compound & symmetry & method & G [GPa] & elastic modulus [GPa] \\
\hline
Ca₃FeO₄ & Pmmm, orthorhombic & r²SCAN & 69 & 173 \\
BeTe & F-43m & r2SCAN+rVV10 & 43 & 104 \\